Compound & System & Theory & Remark & E$_b$ (relative to H_i at 7.1 Å depth in Si, E$_F$ = E$_V$ + E$_g$/2 of Si, positive if bound) [eV] & Energy cost of moving the bound H to an interstitial site 7.1 Å into the Si when the Fermi level lies at the Si conduction band minimum (CBM) [eV] \\
\hline
P on Si's site with added H near the interface of SiO2 on Si(001) & 3.7 Å into the Si from interface 1 & r2SCAN & one site in one model; not checked against measurements & 0.63 & 1.03 \\